Calculated properties

DFT-r2SCAN run on Cu at the Σ11(113)[1-10] STGB in bcc Mo, substitutional (Mo replaced), solute loading 3.04 atoms per nm² finished: closest Cu-Mo approach = 2.46 Å, Bader-analysis charge state of the copper solute (negative = electrons gained) = -0.64 e, Δδ_n (normal expansion, relative to clean GB) = -0.18 Å